Computed values

At the r²SCAN level, Zr4Ni7Ge6 (space group Im-3m) shows a magnetisation of 0.16 T and a spin polarisation at Fermi level of -13 %.